Q: What does HSE06-D3(BJ)//r2SCAN+rVV10 give for the reaction O-MoCl4* + MeOH → O-MoCl3(OMe)* + HCl (co-reactant's ligand exchange; following O-H* + MoCl5 → O-MoCl4* + HCl; the grafted Mo is bonded to one O of the surface) on α-cristobalite SiO2(101) with 4.9 single silanols per nm² (1.63 nm² cell) (remark: not checked against measurements)?
A: The energy of adsorption before reaction, with negative values for bound states is -1.02 eV, the energy of reaction between isolated reactants and isolated products is 0.22 eV, the ΔE_rxn from the separated reactants to the separated products, at the most favourable site found is -0.31 eV, the reaction energy excluding product desorption (separated reactants to adsorbed products) is -0.31 eV and the desorption energy E_des (gaseous product) is 0.53 eV.

Task: estimate the rev-vdW-DF2//r2SCAN+rVV10 result for the reaction SiH2Cl2(g) → SiHCl2* + H* (dissociative adsorption) at two bonded surface atoms (bare Si and bare Si) on otherwise H-covered Si(110) (1.25 nm² cell) (remark: not checked against measurements).
Answer: energy of adsorption before reaction, with negative values for bound states -0.39 eV and reaction energy from separated reactants to product -2.24 eV